Within r2SCAN, the neutral point defect v_Yb in trigonal Zn2YbAs2 in P-3m1 (30-atom cell) is found to have an average nearest-neighbor outward relaxation at the defect site of -0.016 Å and a largest displacement magnitude among host-lattice atoms of 0.080 Å.
Within PET-OMat-S (machine-learned potential), the neutral point defect Va_V in tetragonal Co2VMg in P4/mmm (32-atom cell, from the pure elements) is found to have an E_f of 2.62 eV.
Within r2SCAN+D3(BJ), a 2D slab of triclinic CuS2C2O6F6 in P-1 (2 layers) (remark: doubtful) is found to have a m_e* of 3.61 m_0.
The (100) surface of CaNiCN in P4/nmm (8.6 Å film) was studied in HSE06, where its N(E) within ~0.2 eV of E_F equals 0.300 states/eV per atom.
A (10-10)-oriented surface of hexagonal InPdLa in P-62m (19.7 Å film) was studied in r2SCAN, where its work function Φ equals 2.75 eV.
The point defect O_N (site 3 of 7) in orthorhombic In3Sc4N7 in Imm2 (1 in 14) was studied in HSE06, where its theoretical ε(lowest unoccupied) − ε(highest occupied) equals 0.000 eV.
Within HSE06, the point defect Zr_Cd in Sr2PbO4-type cadmium stannate (1 in 8) is found to have a theoretical largest gap near E_F of 1.607 eV and a theoretical ε(lowest unoccupied) − ε(highest occupied) of 0.000 eV.
Pb substituting for Ga (site 2 of 2) in monoclinic Ga2S3 in Cc (1 in 12) was studied in HISS, where its theoretical largest gap near E_F equals 1.524 eV, its theoretical ε(lowest unoccupied) − ε(highest occupied) equals 1.016 eV, its net μ_spin per cell equals 1 μ_B and its largest single-site spin moment (m_max) equals 0.273 μ_B. Measurements on undoped Ga2S3 (Cc) find a band gap of 3.2 eV.
The (101) surface of ThNCl in P4/nmm (10.5 Å film) was studied in HSE06 (remark: doubtful: the cell's symmetry or starting geometry may have kept it from a lower structure), where its surface energy equals 0.97 J m-2.
Within r2SCAN, the neutral point defect v_C (site 5 of 5) in triclinic NbTaC2 in P-1 (32-atom cell) is found to have an average nearest-neighbor outward relaxation at the defect site of 0.058 Å and a largest displacement magnitude among host-lattice atoms of 0.074 Å.
The neutral point defect v_Mo (site 1 of 2) in tetragonal Cr3Mo2Ta3N4 in P4mm (48-atom cell) was studied in r2SCAN (remark: doubtful), where its largest displacement magnitude among host-lattice atoms equals 0.056 Å.
Within r2SCAN, the neutral point defect v_In (site 1 of 2) in rhombohedral Al3Ga2In2N7 in R3m (42-atom cell, from the pure elements) is found to have an E_f of 5.59 eV.
The point defect Pd_Ir in cubic InIrFeTi in F-43m (1 in 8) was studied in SOGGA, where its N(E) within ~0.4 eV of E_F equals 0.465 states/eV per atom, its spin polarisation of the electronic states near the Fermi level equals 4.10 %, its net μ_spin per cell equals 0.672 μ_B and its largest single-site spin moment (m_max) equals 0.627 μ_B.
Within r2SCAN, the point defect Sb_Sn in rhombohedral SnZnIrSr in R3m (1 in 8) (remark: doubtful) is found to have a substitution energy of -0.34 eV.
The point defect In_Si (site 1 of 3) in hexagonal Co12Zr2Si7 in P-6 (1 in 14) was studied in PBEsol, where its net μ_spin per cell equals 0.905 μ_B and its largest single-site spin moment (m_max) equals 0.069 μ_B.
In substituting for Fe in L10 NiFe in P4/mmm (1 in 16) was studied in PBEsol, where its N(E) within ~0.4 eV of E_F equals 0.796 states/eV per atom, its spin polarisation of the electronic states near the Fermi level equals -32.01 %, its net μ_spin per cell equals 48.03 μ_B and its largest single-site spin moment (m_max) equals 2.651 μ_B.
Within WC, orthorhombic Ga2CuBa in Cmcm (remark: doubtful: it includes the strain energy of another functional's geometry) is found to have an enthalpy of formation of -0.38 eV atom⁻¹.
The neutral point defect v_S (next to 2 Cd, 1 Hg and 1 Mg) in monoclinic HgCd3Mg2S6 in Cm (36-atom cell, from the pure elements) was studied in HSE06, where its E_f equals 2.45 eV.
Within r2SCAN, La6Au3Cd2Cu10Sn9 in P2 (far pair) (remark: doubtful) is found to have a pair interaction energy E_int (negative values indicate attraction) of 0.063 eV.
The point defect Bi_Sn in orthorhombic SnAu2BaS4 in C2221 (1 in 4) was studied in r2SCAN+D3(BJ), where its substitution energy equals 1.40 eV.
A (010)-oriented surface of orthorhombic titanium orthosilicate (TiSiO4) in Cmmm (9.4 Å film) was studied in PBEsol, where its IP equals 7.39 eV.
Within r2SCAN, the point defect Ti_Sc (next to 2 C and 1 N) in monoclinic Sc4CNSe2 in P2/m (1 in 16) is found to have a unit-cell parameter a of 5.980 Å, a b-axis length of 3.450 Å, a c lattice constant of 6.390 Å, a mean dopant-site bond length (CN = 3) of 2.204 Å and a ΔV/V (per-atom volumes) of -1.036 %.
The neutral point defect Se_Te in trigonal Zr3SSe4Te in P3m1 (36-atom cell) was studied in rev-vdW-DF2, where its N(E) within ~0.4 eV of E_F equals 0.162 states/eV per atom.
Within r2SCAN, a (110)-oriented surface of tetragonal In5NiPd4 in P4/mmm (6.8 Å film) is found to have a N(E) within ~0.2 eV of E_F of 0.504 states/eV per atom.
The point defect B_C in chromium gallium carbide MAX phase (12.5% B) was studied in PBEsol, where its unit-cell parameter a equals 2.836 Å, its c lattice constant equals 12.38 Å, its mean dopant-site bond length (CN = 6) equals 1.990 Å and its ΔV/V (per-atom volumes) equals 0.329 %.
A (100)-oriented surface of tetragonal Ta2ZrN in P4/nmm (9.9 Å film) was studied in r2SCAN, where its surface energy equals 2.63 J m-2.
Sn substituting for P in rock-salt InP in Fm-3m (1 in 27) was studied in HSE06 (remark: doubtful: it includes the strain energy of another functional's geometry), where its substitution energy equals 0.48 eV.
The (100) surface of InAl2Sb3 in C2 (20.0 Å film) was studied in r2SCAN, where its surface energy equals 0.55 J m-2.
A (001)-oriented surface of orthorhombic ZnBaSe2 in Pnma (15.2 Å film) was studied in HSE06, where its theoretical band gap equals 2.63 eV.
Within r2SCAN+D3(BJ), triclinic W2TaS5Se in P1 is found to have a unit-cell parameter a of 9.125 Å, a b-axis length of 9.122 Å and a c lattice constant of 10.23 Å.
Within v2-sregTM, the neutral point defect Sb_Au in cubic AuSb in Fm-3m (32-atom cell) (remark: doubtful) is found to have a N(E) within ~0.4 eV of E_F of 0.503 states/eV per atom.
hexagonal Al2Pt3Sc in P63/mmc was studied in PET-MAD-S 1.6 (machine-learned potential), where its c44 equals 74.21 GPa, its Poisson's ratio (Voigt–Reuss–Hill average) equals 0.287, its longitudinal sound velocity v_l (polycrystalline) equals 4.690 km/s, its isotropic aggregate V_S equals 2.563 km/s and its Debye temperature from elastic wave velocities equals 337.7 K.